DFT results

Compound; Space group; Theory; Result
Na2Sr(O2)2; I-42d, #122; r2SCAN; formation energy per atom -1.5 eV/atom
Sc2Cu2Ag; I4/mmm, #139; r2SCAN; "modulus of rigidity (G) 37 GPa; elastic modulus (E) 98 GPa"